Calculated properties

wolframite-type magnesium tungstate in P2/c
functional: r²SCAN+D4
C33: 303 GPa
C44: 79.2 GPa
C66: 47.1 GPa